Computed values

compound & symmetry & case & theory & remark & result \\
\hline
HfZr$_{4}$O$_{10}$ & #87 & biaxially strained by -1.5% in the (001) plane & PET-OMat-S+D3(BJ) (machine-learned potential) & - & volume per atom 10.7 Å³/atom \\
MoCrSb$_{4}$ & #10 & (001) in-plane biaxial strain of -1.5%, no out-of-plane cell relaxation & DFT-PBEsol & - & electronic density of states near the Fermi level (within about 0.4 eV) 0.804 states/eV per atom; largest atomic spin magnetic moment 2.408 Bohr magnetons; strain energy E$_{s}$ 6.643 meV/atom; average in-plane stress (tensile positive) -3.132 GPa \\
Sr$_{2}$CuNi$_{2}$O$_{5}$ & #65 & - & PBE+U & - & largest atomic spin magnetic moment 0.000 Bohr magnetons \\
PdMg & #123 & - & WC & without LO-TO splitting & highest Γ-point phonon frequency 256 cm^-1 \\
Mn$_{2}$CdZnO$_{4}$ & #123 & constrained to the Mg$_{2}$CdZnO$_{4}$ lattice & DFT (LDA) & - & net magnetization 1.19 μB per atom \\
ZrMoO$_{5}$ & #107 & P = 12 GPa & DFT-r2SCAN & - & calculated band gap E$_{g}$ 1.57 eV \\
In$_{3}$Al$_{3}$N$_{4}$P$_{2}$ & #156 & P = 3 GPa & MS2 & - & electronic density of states near the Fermi level (within about 0.4 eV) 0.071 states/eV per atom \\
Ti4HfCN4 & R3m & - & DFT-PBE & - & E$_{form}$ -1.56 eV/atom \\
cubic SrF$_{2}$ & - & biaxially strained by +2% in the (110) plane & DFT-PBEsol & - & calculated minimum direct band gap 6.781 eV \\
Ni$_{9}$Ga$_{3}$C & #123 & biaxially strained by -0.75% in the (001) plane & DFT-PBE & - & volume per atom 11.2 Å³/atom \\
Ga6SbPTe4 & C2/m & - & rSCAN & - & electronic density of states near the Fermi level (within about 0.4 eV) 0.327 states/eV per atom \\
Ge$_{2}$Si$_{3}$C$_{5}$ & #160 & - & DFT-PBEsol & - & E$_{form}$ 0.21 eV/atom \\